First-principles data

1. orthorhombic N5Ta3 [Cmcm], F in an interstitial position (F_i): r²SCAN (remark: the guest may have taken a host atom's site) shortest F–Ta bond length, q = +5 2.15 angstrom